Computed values

ScMnAl5 (space group P4/mmm) by DFT (r2SCAN) => interband part of Im ε(ω) at a photon energy of 3 eV 15, interband part of Im ε(ω) at a photon energy of 5 eV 10
Ag2Au3Zn2 (space group No. 12) by DFT (r2SCAN) => DOS(E_F) (with SOC) 0.25 per eV per atom
ScAu2Zn3 (space group No. 191) by DFT (r2SCAN) => 400–700 nm absorption cross section per volume of a sphere in water in the small-particle limit 18 μm²/μm³, 700–1350 nm absorption cross section per volume of a sphere in water in the small-particle limit 5.2 μm²/μm³
TiPd4Zn5 (space group No. 123) by DFT (r2SCAN) => computed bandgap energy 0.00 eV
ScCoIn (space group Pnma) by DFT (r2SCAN) => bulk modulus B 88 GPa
RbPd2Te3 (space group No. 166) by r²SCAN+rVV10 => number of electrons in occupied 4p states per Rb atom 6.0, centre of gravity of the occupied Rb 4p states with respect to the top of the valence band -11.56 eV, number of electrons in occupied 4d states per Pd atom 9.3, centre of gravity of the occupied Pd 4d states with respect to the top of the valence band -2.99 eV, number of electrons in occupied 5s states per Te atom 1.8, centre of gravity of the occupied Te 5s states with respect to the top of the valence band -11.19 eV
Zr4PtAu3 (space group No. 8) by DFT (r2SCAN) => orbital-resolved DOS at E_F for Zr 4d (eV⁻¹ per Zr atom) 1.05, orbital-resolved DOS at E_F for Pt 5d (eV⁻¹ per Pt atom) 0.17, orbital-resolved DOS at E_F for Au 5d (eV⁻¹ per Au atom) 0.12
La3RhPd (space group P21/c) by DFT (r2SCAN) => mean La Bader volume 26.7 Å3, mean Rh Bader volume 31.4 Å3, mean Pd Bader volume 30.9 Å3